First-principles data

Compound, Symmetry, System, Method, Result
ScInS3, I41/amd, -, HSE06, "theoretical smallest direct band-gap energy Eg,dir 2.44 eV"
realgar (As4S4), -, As_i, "the study of a defect (r²SCAN+rVV10, against HSE06's band edges)", "defect formation energy E_f (EF at midgap, most favorable chemical potentials) 1.39 eV; midgap interstitial formation energy E_form relative to the elemental phase 1.39 eV"
Nb2BN, Cmcm, -, PBEsol, mean atomic volume 10.8 A^3/atom
SrCoRuO5, C2/c, -, r²SCAN+U, mean atomic volume 12.9 A^3/atom
Zr2GaSb3(111), P-4m2, -, r2SCAN, vacuum work function 4.40 eV
V5CAs3(10-11), P63/mcm, -, r2SCAN, E_surf 1.33 J/m2
Zn2Si2AsP3, C2, -, HSE06, "theoretical smallest direct band-gap energy Eg,dir 1.90 eV"
β-TeO3, -, -, "the study of doping limits (r²SCAN, against HSE06's band edges)", n-type Fermi-level limit below EC -2.06 eV; p-type dopability limit above the valence band edge 1.03 eV; doping limit (lesser of n-type and p-type) -2.06 eV